Computed values

free-standing rs-MgO(110) (bulk space group Fm-3m, thickness of 10 cation layers), biaxially strained by -2%, no adsorbates | r²SCAN+rVV10 (remark: not checked against measurements) | in-plane stress along the cell's 2.90 Å edge (of the equally strained bulk crystal, positive if tensile): -9.33 GPa | in-plane stress perpendicular to the cell's 2.90 Å edge (of the equally strained bulk crystal, positive if tensile): -8.59 GPa | in-plane shear stress magnitude along the cell's 2.90 Å edge (of the equally strained bulk crystal): 0.00 GPa | surface stress along the cell's 2.90 Å edge (positive if tensile): -4.30 N/m | surface stress perpendicular to the cell's 2.90 Å edge (positive if tensile): 7.51 N/m | magnitude of the shear surface stress along the cell's 2.90 Å edge: 0.00 N/m